At the GGA-PBEsol level, Ba3Ti2Se6 (I4/mmm) shows a C44 of 14.66 GPa, a Poisson's ratio (Hill) of 0.301, an isotropic aggregate VP of 3.830 km s⁻¹, a vt (polycrystal) of 2.042 km s⁻¹ and a Debye temperature from elastic wave velocities of 223.8 K.
At the Stillinger-Weber (force field) level, Zn8S3SeTe4 (P3m1) shows a C44 of 28.14 GPa, a Poisson's ratio (Hill) of 0.327, an isotropic aggregate VP of 5.209 km s⁻¹, a vt (polycrystal) of 2.642 km s⁻¹ and a Debye temperature from elastic wave velocities of 303.2 K.
At the GGA-PBEsol level, Rh2LaCa (#123) shows a C44 of 14.92 GPa, a free-carrier plasma energy averaged over all directions of 4.684 eV, a bare in-plane plasma frequency ωp,ab of 4.470 eV, an intraband plasma energy for polarisation parallel to the c axis of 5.084 eV, a bulk resistivity × MFP, directional mean of 12.70 10⁻¹⁶ Ω m² and a ρλ perpendicular to the c-axis of 12.49 10⁻¹⁶ Ω m².
According to GGA-PBEsol, In6AgBa (#123) has a C44 of 22.89 GPa, a Poisson's ratio (Hill) of 0.309, an isotropic aggregate VP of 3.192 km s⁻¹, a vt (polycrystal) of 1.678 km s⁻¹ and a Debye temperature from elastic wave velocities of 186.4 K.
At the MACE-MPA-0+D3(BJ) (machine-learned potential) level, InYCO (#186) shows a C44 of 40.66 GPa, a Poisson's ratio (Hill) of 0.302, an isotropic aggregate VP of 5.575 km s⁻¹, a vt (polycrystal) of 2.969 km s⁻¹ and a Debye temperature from elastic wave velocities of 391.1 K.
At the PET-OMat-S (machine-learned potential) level, Nb3Cu2Al (P4/mmm) shows a C44 of 92.94 GPa, a Poisson's ratio (Hill) of 0.348, an isotropic aggregate VP of 5.400 km s⁻¹, a vt (polycrystal) of 2.607 km s⁻¹ and a Debye temperature from elastic wave velocities of 348.2 K.
According to PET-OMAD-S (machine-learned potential), Cu2PtTi (#139) has a C44 of 99.68 GPa, a Poisson's ratio (Hill) of 0.341, an isotropic aggregate VP of 4.697 km s⁻¹, a vt (polycrystal) of 2.306 km s⁻¹ and a Debye temperature from elastic wave velocities of 325.5 K.
According to PET-OMat-S (machine-learned potential), Al3Mn4Si (#123) has a C44 of 107.2 GPa, a Poisson's ratio (Hill) of 0.334, an isotropic aggregate VP of 6.452 km s⁻¹, a vt (polycrystal) of 3.223 km s⁻¹ and a Debye temperature from elastic wave velocities of 466.3 K.
According to PET-OMat-S+D3(BJ) (machine-learned potential), ordered AlAs0.875Sb0.125 (#115) has a C44 of 50.16 GPa, a Poisson's ratio (Hill) of 0.272, a HV (empirical estimate) of 5.720 GPa, an isotropic aggregate VP of 5.641 km s⁻¹, a vt (polycrystal) of 3.155 km s⁻¹ and a Debye temperature from elastic wave velocities of 365.0 K.
According to PET-OMat-S (machine-learned potential), ordered Hf1.5Ti0.5CN (#123) has a C44 of 153.3 GPa, a Poisson's ratio (Hill) of 0.215, an isotropic aggregate VP of 6.473 km s⁻¹, a vt (polycrystal) of 3.900 km s⁻¹ and a Debye temperature from elastic wave velocities of 567.1 K.
According to LDA, ZnCaO2 (#166) has a C44 of -5.85 GPa.
According to PET-MAD-S 1.6 (machine-learned potential), In3Pd2Au (#123) has a C44 of 23.28 GPa, a Poisson's ratio (Hill) of 0.434, an isotropic aggregate VP of 3.329 km s⁻¹, a vt (polycrystal) of 1.137 km s⁻¹ and a Debye temperature from elastic wave velocities of 146.1 K.
According to GGA-PBEsol, LaSc2N (R-3m) has a C44 of 3.14 GPa, a free-carrier plasma energy averaged over all directions of 4.432 eV, a bare in-plane plasma frequency ωp,ab of 5.181 eV, an intraband plasma energy for polarisation parallel to the c axis of 2.292 eV, a bulk resistivity × MFP, directional mean of 9.527 10⁻¹⁶ Ω m² and a ρλ perpendicular to the c-axis of 7.218 10⁻¹⁶ Ω m².
At the PET-OMAD-S+D3(BJ) (machine-learned potential) level, TiCdTeO6 (#149) shows a C44 of 39.09 GPa, a Poisson's ratio (Hill) of 0.327, an isotropic aggregate VP of 5.748 km s⁻¹, a vt (polycrystal) of 2.914 km s⁻¹ and a Debye temperature from elastic wave velocities of 421.6 K.
At the PET-OMAD-S (machine-learned potential) level, In2Ga2AlP5 (I-4m2) shows a C44 of 46.26 GPa, a Poisson's ratio (Hill) of 0.289, a HV (empirical estimate) of 5.412 GPa, an isotropic aggregate VP of 5.415 km s⁻¹, a vt (polycrystal) of 2.948 km s⁻¹ and a Debye temperature from elastic wave velocities of 348.5 K.
At the MACE-MPA-0+D3(BJ) (machine-learned potential) level, As2SSe2 (R-3m) shows a C44 of 7.68 GPa and a Poisson's ratio (Hill) of 0.316.
At the PET-OMat-S (machine-learned potential) level, ordered PbS0.375Se0.125Te0.5 (#166) shows a C44 of 34.65 GPa, a Poisson's ratio (Hill) of 0.276, an isotropic aggregate VP of 2.997 km s⁻¹, a vt (polycrystal) of 1.667 km s⁻¹ and a Debye temperature from elastic wave velocities of 175.1 K.
According to GGA-PBEsol, GaHg2AgSe4 (#121) has a C44 of 22.99 GPa, a Poisson's ratio (Hill) of 0.366, an isotropic aggregate VP of 3.321 km s⁻¹, a vt (polycrystal) of 1.524 km s⁻¹ and a Debye temperature from elastic wave velocities of 171.5 K.
At the PET-OMAD-S (machine-learned potential) level, ordered Ti0.5Zr0.5TaSi (#107) shows a C44 of 71.16 GPa and a Poisson's ratio (Hill) of 0.359.
According to PET-MAD-S 1.6 (machine-learned potential), LiLuSeTe (P3m1) has a C44 of 3.39 GPa and a Poisson's ratio (Hill) of 0.355.
According to PET-OMat-S+D3(BJ) (machine-learned potential), Cd2BeSTe2 (#186) has a C44 of 9.94 GPa, a Poisson's ratio (Hill) of 0.360, an isotropic aggregate VP of 3.623 km s⁻¹, a vt (polycrystal) of 1.696 km s⁻¹ and a Debye temperature from elastic wave velocities of 189.7 K.
According to GGA-PBEsol, MoTa2Ti (#216) has a C44 of 49.14 GPa, a free-carrier plasma energy averaged over all directions of 7.782 eV, a bulk resistivity × MFP, directional mean of 4.448 10⁻¹⁶ Ω m², a Poisson's ratio (Hill) of 0.379, an isotropic aggregate VP of 4.576 km s⁻¹ and a vt (polycrystal) of 2.022 km s⁻¹.
According to PET-MAD-S 1.6 (machine-learned potential), B3PAsSb (P3m1) has a C44 of 98.90 GPa, a Poisson's ratio (Hill) of 0.175, a HV (empirical estimate) of 16.73 GPa, an isotropic aggregate VP of 7.511 km s⁻¹, a vt (polycrystal) of 4.712 km s⁻¹ and a Debye temperature from elastic wave velocities of 634.6 K.
At the GGA-PBEsol level, ordered Cd0.2Hg0.4Zn0.4Se (#160) shows a C44 of 15.83 GPa, a Poisson's ratio (Hill) of 0.354, an isotropic aggregate VP of 3.452 km s⁻¹, a vt (polycrystal) of 1.642 km s⁻¹ and a Debye temperature from elastic wave velocities of 185.6 K.